Crystal, Symmetry, Method, Result
marcasite-type manganese diantimonide, No. 58, r2SCAN+rVV10, spin polarisation of a current along its best direction 0.0 %; largest altermagnetic splitting 0.00 eV; mean altermagnetic splitting 0.000 eV; lead of the best altermagnetic order over the best other -188.1 meV per magnetic atom
NbYN2I2, No. 11, r2SCAN+D4, volume 25 Å³/atom
TiPdF8, No. 44, r²SCAN, energy to give off F2 1.76 eV per molecule; mass that the first step gives off as F2 6.2 %
Re3S2Br5, R3, DD-r2SCANH with spin-orbit coupling, excess of the least direct gap over the band gap by DD-r2SCANH 0.01 eV